{"compound": "formation of HBr and Si(NH₂)(SiH₃)₃ from NH₃ and SiBr(SiH₃)₃ in aqueous solution", "system": "1 M undissociated species in pure water, implicit solvent only", "method": "r²SCAN-D4/SMD//B3LYP-D4", "remark": "checked against only a few measurements", "G(products) − G(reactants) at 25 °C [kJ/mol]": 61.6}
{"compound": "amorphous SiO₂ with a surface OH concentration of 4.1 × 10¹⁴ cm⁻²", "system": "etch step (*O)SiF3 + HCl(g) + NH3(g) → *OH + NH3(g) + SiClF3(g) (HCl breaking the last Si-O back bond, with NH3 as the proton's relay; once the site has reacted with 2 HF), initial d(Si-F) = 1.56, 1.57, 1.57 Å and d(Si-O) = 1.60 Å at the reacting Si, 1.60 Å bond broken, cell area 1.45 nm²", "method": "r²SCAN+rVV10", "remark": "one patch of a glass that a learned potential made; one site of one small amorphous model; the saddle covers only a later part of the step; the surface is metastable, as it has a lower form; so low a frequency is only rough", "lower bound on the imaginary frequency of the transition state [cm^-1]": 24}